Calculated properties

| formula | symmetry | system | method | remark | result |
|---|---|---|---|---|---|
| tetragonal Al2 Au2 Sr1 (100) surface | P4/nmm, no. 129 | Al2 Au2 Sr1 termination above Al2 Au2 Sr1 | DFT (r2SCAN) | - | surface formation energy 1.00 J/m^2 |
| orthorhombic Ga9 Pt2 Y3 | Immm, no. 71 | neutral Pt monovacancy (V_Pt), in the platinum-rich limit | DFT (r2SCAN) | - | energy of formation 2.23 eV |
| SrSeO3 | P21/c | Na on Sr's site | r2SCAN+rVV10 with HSE06 band edges | further charges may be stable | number of unpaired spins in charge state 0 1; number of unpaired spins in charge state -1 0.00 |
| wurtzite BP | P6_3mc, no. 186 | P monovacancy (V_P), under the most favorable growth conditions for the defect | r2SCAN with HSE06 band edges | - | defect formation energy of the +1 charge state for EF at the valence band edge 4.25 eV; defect formation energy of the 0 charge state for EF at the valence band edge 4.87 eV; defect formation energy of the -1 charge state for EF at the valence band edge 5.19 eV; defect formation energy of the -2 charge state for EF at the valence band edge 6.31 eV; defect formation energy of the -3 charge state for EF at the valence band edge 8.25 eV |
| ZrF4 | P21/c | (001) surface, ending in F over F and Zr | DFT (r2SCAN) | - | surface formation energy 0.53 J/m^2 |
| hexagonal Al5 C3 N1 | P6_3mc, no. 186 | Al monovacancy (V_Al), 2b site (1/3, 2/3, 0.89), under the growth conditions most favorable for the defect | r2SCAN with HSE06 band edges | further charges may be stable | defect formation energy of the -2 charge state for EF at the valence band edge 4.24 eV; defect formation energy of the -3 charge state for EF at the valence band edge 5.53 eV |
| orthorhombic Gd3 Nb1 O7 (011) surface | Cmcm, no. 63 | O termination above 2 O, from the bulk band edges | DFT (r2SCAN) | - | electron affinity χ 3.03 eV |
| rhombohedral Cr1 Mo2 O6 V1 (11-20) surface | R3, no. 146 | O termination above O and O, from the bulk band edges | r2SCAN+U | - | electron affinity χ 3.71 eV |
| trigonal In1 Si1 Te3 | P-31m, no. 162 | - | r2SCAN+rVV10 | - | calculated min. direct gap (incl. SOC) 0.89 eV |
| rhombohedral Bi2 Pb1 Te4 | R-3m, no. 166 | - | r2SCAN+rVV10 | - | energy cost of exfoliation per unit area (ΔE_exf) 18.7 meV/Å^2; exfoliation energy 46 meV per atom; single-layer ionisation potential 5.60 eV |
| orthorhombic Cu1 F6 Sr2 (001) surface | Cmce, no. 64 | half a layer of F termination above 2 F and Sr2Cu | DFT (r2SCAN) | - | m_loc of the uppermost Cu sites 0.75 μB |
| triclinic Ge2 Mg1 O5 (001) surface | P-1, no. 2 | half a layer of Ge termination above O, from the bulk band edges | DFT (r2SCAN) | - | electron affinity χ 4.02 eV |